formula  system  functional  remark  greatest kinetic energy of any other atom (after a recoil of 9.09 eV) [eV]
InGaAs2  recoiling In atom, CuAu-ordered zinc blende structure, bonded to 4 As, 144-atom cell at 0 K, kicked about 3° off [-1-1-1], 67° from pointing at a bonded neighbour, on a line that passes 2.1 Å from the As atom 4.3 Å ahead  r²SCAN molecular dynamics  may be off, as a trajectory didn't conserve energy well  0.3